DFT results

r2SCAN on HSE06 geometries gives the Cl-Mg pair (Cl_C–Mg_Si) in 4H-SiC (No. 186) (4H polytype, charge 0, spin 1/2, on the hexagonal site of C and the quasi-cubic site of Si, about C1 symmetry, nucleus: C with 4 Si at 1.88 to 1.90 Å, 4.39 Å from the atom with the most spin) (remark: in a test radical the isotropic part was over 25% off the all-electron value) a carbon-13 contact hyperfine coupling of 24.2 MHz and an axial component b of the carbon-13 hyperfine tensor (A∥ = a + 2b) of 1.52 MHz.
PBEsol on HSE06 geometries predicts that B on C's site next to interstitial C in C (Fd-3m) (charge 0, spin 1/2, about Cs symmetry, nucleus: C with 4 C at 1.49 to 1.55 Å, 3.41 Å from the atom with the most spin, mean of 2 alike) has a carbon-13 contact hyperfine coupling of 14.8 MHz, an axial component b of the carbon-13 hyperfine tensor (A∥ = a + 2b) of 1.59 MHz and a spin density integrated over the atom's Voronoi cell of 0.012 electrons.